Calculated properties

compound	space group	method	result
FrWCl6	No. 15	r2SCAN+U+rVV10	hole effective mass along a 4.0 m₀; hole effective mass along the b axis 9.4 m₀
Ag4Al7	No. 1	r²SCAN	elastic modulus c24 2.1 GPa; elastic modulus c25 3.4 GPa; elastic modulus c26 6.2 GPa; elastic modulus c34 -6.2 GPa; elastic modulus c35 -9.7 GPa; elastic modulus c36 4.1 GPa